compound & space group & system & expt. & theory & remark & result \\
\hline
2H-WSe$_{2}$ & - & under +1.12% shear between [11$\bar{2}$0] and [1$\bar{1}$00] & - & r²SCAN+rVV10 & - & average nearest-neighbor distance 2.530 Å; minimum first-shell distance around Se 2.530 Å; largest Se–ligand distance in the first coordination shell 2.539 Å \\
La2GeBr2 & P-3m1 & on the lattice of La2SiBr2 & - & r²SCAN+D3(BJ) & - & compression modulus 27 GPa \\
V2Se3 & C2/m & -0.8% uniaxial strain along [010] & - & r²SCAN+D3(BJ) & doubtful: the average over energy may be far from the value at the Fermi level itself, and can even change the other way & electronic density of states near the Fermi level (within about 0.2 eV) 0.360 states/eV per atom \\
Ag$_{12}$CuAu & Cmmm, No. 65 & - & - & TASK & - & electronic density of states near the Fermi level (within about 0.4 eV) 0.235 states/eV per atom \\
ordered NbW$_{0.5}$Mo$_{0.5}$O$_{4}$ & Cmmm, No. 65 & - & - & r2SCAN & - & polycrystalline longitudinal sound velocity 7.197 km/s; aggregate shear-wave velocity V$_{S}$ 3.620 km/s; Θ$_{D}$ (elastic) 534.2 K \\
L12 TiRh$_{3}$ & - & +3.6% equibiaxial strain in (110), other strain components zero & - & MACE-MPA-0 (machine-learned potential) & - & strain energy 55.46 meV/atom; average in-plane stress (σ$_{xx}$ + σ$_{yy}$)/2 (tensile > 0) 15.60 GPa \\
VCrPt$_{6}$ & P4/mmm, No. 123 & +1.5% equibiaxial strain in (001), other strain components zero & - & r2SCAN & - & electronic density of states near the Fermi level (within about 0.2 eV) 0.987 states/eV per atom; spin polarization around the Fermi energy 44.45 %; maximum local spin moment 3.436 Bohr magnetons; strain energy 11.03 meV/atom; average in-plane stress (σ$_{xx}$ + σ$_{yy}$)/2 (tensile > 0) 7.444 GPa \\
pyrite-type SiP2 & Pa-3 & - & - & SevenNet-0 (machine-learned potential) & - & VRH shear modulus G 33.73 GPa; Hill-averaged Young's modulus 89.83 GPa; elastic stiffness constant C$_{11}$ 135.7 GPa; elastic stiffness constant C$_{12}$ 65.55 GPa; elastic stiffness constant C$_{44}$ 32.87 GPa; ν$_{H}$ 0.332 \\
Kr & P6$_{3}$/mmc, No. 194 & - & Kr (solid, Fm-3m): band gap 11.7 eV & GW (G0W0@r²SCAN) & - & calculated E$_{gap}$ 11.68 eV \\
UIr2Si2 & P4/nmm & - & ordered moment 0.1 μB (CaBe2Ge2 type, for U, neutron diffraction) & PBEsol+SOC & not the ground state & electronic density of states near the Fermi level (within about 0.2 eV) 1.290 states/eV per atom; maximum local spin moment 0.781 Bohr magnetons; largest magnitude of the atomic orbital moment μ$_{L}$ 1.308 Bohr magnetons \\
K2MnBr4 & I4/mmm & - & - & r2SCAN & not the ground state & volume per atom 33.0 Å3/atom \\
CoCu$_{2}$ & P$\bar{3}$m1, No. 164 & biaxially strained by +1.5% in the (0001) plane & - & LDA & - & m$_{L}$ (most magnetic element) 0.081 Bohr magnetons \\
CdZn2HgSe3Te & Cc & - & - & vdW-DF-C09 & doubtful: the gap is so narrow that the bands may be inverted & harmonic mean of the directional hole effective masses 0.094 m0 \\
Ag$_{2}$AuAl & P4/mmm, No. 123 & - & - & SOGGA & - & elastic stiffness constant C$_{13}$ 124.6 GPa; elastic stiffness constant C$_{33}$ 145.7 GPa; elastic stiffness constant C$_{44}$ 52.49 GPa; ν$_{H}$ 0.382; polycrystalline longitudinal sound velocity 3.988 km/s; aggregate shear-wave velocity V$_{S}$ 1.745 km/s \\
Rh4NiPtAl6 & C2/m & - & - & r2SCAN & - & electronic density of states near the Fermi level (within about 0.4 eV) 0.321 states/eV per atom; VRH shear modulus G 92.85 GPa; Hill-averaged Young's modulus 241.9 GPa; ν$_{H}$ 0.303; polycrystalline longitudinal sound velocity 6.160 km/s; aggregate shear-wave velocity V$_{S}$ 3.277 km/s \\
In4PSb3 & I-42m & on the lattice of In4AsSb3 & - & PBEsol & - & compression modulus 42 GPa \\